First-principles data

When hexagonal Li₃P is calculated with r²SCAN (remark: without LO-TO splitting), the maximum zone-center phonon frequency (no LO-TO splitting) is 493 cm-1.